First-principles data

Crystal & Space group & Method & Remark & Enthalpy of formation [eV per atom] \\
\hline
Au1 Cu2 & Immm, orthorhombic & hybrid DFT (HSE06) & doubtful: it includes the strain energy of another functional's geometry & -0.06 \\